Compound  Symmetry  Theory  Result  measured
Ba₃₈LaMoBi₁₆O₁₆  I4/mmm, no. 139  r²SCAN+rVV10  crystallographic density D_x 6.25 g/cm³; energy above the convex hull of competing phases 100 meV/atom; cohesive energy per atom 4.39 eV/atom; density of states at the Fermi energy 0.00 per eV per atom  -
Zr6Ta2C7  Fm-3m  r2SCAN  crystallographic density D_x 8.32 g/cm³; energy above the convex hull of competing phases 64 meV/atom; cohesive energy per atom 7.77 eV/atom; density of states at the Fermi energy 0.35 per eV per atom  -
MgHg₃S₄  P4̄3m, no. 215  r²SCAN+rVV10  crystallographic density D_x 6.32 g/cm³; energy above the convex hull of competing phases 54 meV/atom; cohesive energy per atom 2.60 eV/atom  -
nickel monoboride  Pnma, no. 62  revTPSS  crystallographic density D_x 7.36 g/cm³; density of states at the Fermi energy 0.38 per eV per atom  NiB (CrB type, Cmcm): density = 7.13 g/cm³
Bi4Cu4S9  Pnma  r2SCAN  crystallographic density D_x 6.30 g/cm³; energy above the convex hull of competing phases 17 meV/atom; cohesive energy per atom 3.36 eV/atom  density = 6.238 g/cm³ (single crystal, X-ray density, X-ray diffraction)
Nb₉C₃P₅SBr  P3m1, no. 156  r²SCAN+D4  crystallographic density D_x 6.56 g/cm³; energy above the convex hull of competing phases 33 meV/atom; density of states at the Fermi energy 0.30 per eV per atom  -
orthorhombic zinc silicon nitride  -  r2SCAN  crystallographic density D_x 4.91 g/cm³; energy above the convex hull of competing phases -206 meV/atom; cohesive energy per atom 4.90 eV/atom  -
Tc3Ge2As  Pnma  r²SCAN+rVV10  crystallographic density D_x 9.45 g/cm³; cohesive energy per atom 5.35 eV/atom; density of states at the Fermi energy 0.787 per eV per atom  -